Calculated properties

crystal	system	theory	remark	result
clean Mo(110)	surface Mo atom (bonded to 10 Mo, and to N of the adsorbate; level with the adsorbate-free surface's top heavy atom) beside intact adsorbed trisilylamine, coverage 0.89 per nm²	RPBE ΔSCF on r2SCAN+rVV10 geometries	its lab check passed, but had no case like this; partly dissociated, with a bond stretched by over 18%; at best metastable, as a reacted form is lower	Mo 3d5/2 binding energy (referenced to the Fermi level, calibrated to one measured line) 227.82 eV; E$_B$(Mo 3d5/2) − E$_B$(substrate Mo 3d5/2) -0.08 eV
bare (-111) surface of monoclinic ZrO$_2$	Mo atom (bonded to 6 C) of intact adsorbed Mo(CO)6, coverage 0.75 per nm²	HSE06 ΔSCF on r2SCAN+rVV10 geometries	its lab check passed, but had no case like this; its calibration, in a metal, may not carry over; less sure for a transition metal in a compound	Mo 3d5/2 core-level binding energy (CLBE, from the surface's pre-adsorption vacuum level, aligned to one measured peak) 233.21 eV
bare W(110)	Mo atom (in ClMoO2; bonded to 2 O and Cl, and to W of the surface) of the adsorbed product of the step MoO2Cl2 → MoO2Cl* + Cl*, coverage 0.88 per nm²	PBEsol ΔSCF on r2SCAN+rVV10 geometries	its lab check passed, but had no case like this; its calibration, in a metal, may not carry over; the product may have lower forms; less sure for a transition metal in a compound	Mo 3d5/2 binding energy (referenced to the Fermi level, calibrated to one measured line) 228.44 eV
pristine RuAl (110) facet	Mo atom (bonded to 6 F, and to Ru of the surface) of intact adsorbed MoF6, coverage 1.00 per nm²	r2SCAN ΔSCF on r2SCAN+rVV10 geometries	its lab check passed, but had no case like this; partly dissociated, with a bond stretched by over 18%; its calibration, in a metal, may not carry over; at best metastable, as a reacted form is lower; less sure for a transition metal in a compound	Mo 3d5/2 binding energy (referenced to the Fermi level, calibrated to one measured line) 230.22 eV